DFT results

methylated a-SiO₂ slab modeling SiOCH, bearing 2.8 Si-CH₃ groups and 1.4 OH groups per nm², reaction [C4H12NSi]* + Ru(chd)(CO)3 → [C4H12NSi]Ru(chd)(CO)2* + CO (Ru(chd)(CO)3 = tricarbonyl(1,3-cyclohexadiene)ruthenium) at a full inhibitor layer of bis(dimethylamino)dimethylsilane (bound by SiMe2(NMe2)2 + H* → SiC4H12N* + C2H7N; 0.7 per nm²), 1.45 nm² supercell / r²SCAN+rVV10 (remark: not checked against measurements; an unconfirmed saddle; one patch of a glass that a learned potential made; the slab may have a lower form) / E_TS relative to the separated reactants: 1.28 eV / activation barrier from the adsorbed state: 1.91 eV